[HISS] SnAs (space group P63/mmc), (10-10) surface, 6.9 Å film: work function Φ = 4.96 eV
[r²SCAN+SOC] La2Pd4P3 (space group I-4m2, #119), (100) surface plane, 4.2 Å thick: work function Φ = 3.88 eV